ScTe in P63/mmc, +1.6% biaxial strain in the (0001) plane, other dimensions held | DFT (PBEsol) | electronic density of states near the Fermi level (within about 0.2 eV): 0.575 states/eV per atom | strain energy Es: 5.657 meV per atom | average in-plane stress (tensile positive): 2.226 GPa
TaNb₂C in P6₃/mmc | OFR2 (remark: doubtful: it includes the strain energy of another functional's geometry) | E_form: -0.30 eV per atom